Simulation summary

At the r2SCAN+rVV10 level, diamond(100)-(2×1), with one H on each dimer atom, after adsorbing 15.8 O per nm² (1.01 nm² cell) (remark: from a provisional projection) shows a mean ICOHP(O–C) for added O with 1 C and 1 H neighbours of -12.81 eV, a mean ICOBI(O–C) bond order, added O bonded to 1 C and 1 H of 0.99, a mean O-H ICOHP for added O bonded to 1 C and 1 H of -8.89 eV and a mean oxygen–hydrogen bond order ICOBI for newly added oxygen bonded to 1 carbon and 1 hydrogen of 0.67.